When Sc4Pt4Bi3Sb in P-43m is calculated with SCAN (remark: doubtful: it includes the strain energy of another functional's geometry), the enthalpy of mixing ΔH_mix from the F-43m end members ScPtSb and ScPtBi is 0.983 meV/atom.